- monoclinic Ni-Ir-Zn compound Ni₂IrZn₂ in C2/m: r2SCAN meta-GGA magnetization M 0.00 μB per atom
- trigonal Mn₂OF₂ in P3̄m1: r2SCAN+rVV10 magnetization M 0.00 μB per atom
- YCuSe2 in P2/m: r2SCAN+rVV10 magnetization M 0.00 μB per atom
- monoclinic magnesium zinc nitride (MgZn₂N₂) in C2/c: r2SCAN meta-GGA magnetization M 0.00 μB per atom
- orthorhombic lanthanum magnesium aluminum sulfide (LaMgAlS₄) in Ama2: r2SCAN meta-GGA magnetization M 0.00 μB per atom
- trigonal cesium aluminum tungstate (CsAlW₂O₈) in P3̄m1: r2SCAN meta-GGA magnetization M 0.00 μB per atom
- monoclinic cadmium iodate (Cd(IO₃)₂) in C2/c: r2SCAN meta-GGA magnetization M 0.00 μB per atom
- trigonal Sr-Ni compound Sr₂Ni₃ in P3̄m1: DFT (PBE) magnetization M 0.00 μB per atom
- trigonal Li-Ca-Pt-Al compound LiCaPt₂Al₂ in P3̄m1: r2SCAN+rVV10 magnetization M 0.00 μB per atom
- rhombohedral calcium cadmium bromide (Ca₂CdBr₆) in R3̄: rev-vdW-DF2 magnetization M 0.00 μB per atom
- hexagonal Y-Mg-In compound YMgIn in P6̄2m: DFT (PBE) magnetization M 0.00 μB per atom
- 2H-MoS2 in P63/mmc: r2SCAN+rVV10 magnetization M 0.00 μB per atom